{"compound": "CsCoO2", "space_group": "I-42d", "method": "r2SCAN+U", "crystal density [g/cm^3]": 5.20, "ΔE vs. competing phases [meV/atom]": 26}
{"compound": "rhombohedral cesium magnesium fluoride CsMgF3", "space_group": "R-3m", "method": "DFT-HSE06", "computed minimum direct band gap [eV]": 9.01, "crystal density [g/cm^3]": 4.32, "ΔE vs. competing phases [meV/atom]": 6}
{"compound": "rutile VO2", "space_group": "P42/mnm", "method": "SCAN", "largest atomic magnetic moment [μB]": 0.88, "μ0M [T]": 0.40, "Fermi-level spin polarization magnitude [%]": 100}
{"compound": "Cs4Cd2GeSiTe8", "space_group": "P-42m", "method": "r2SCAN+rVV10", "r2SCAN Boltzmann-transport lattice thermal conductivity κl along the best-conducting direction at room temperature [W/m·K]": 1.28}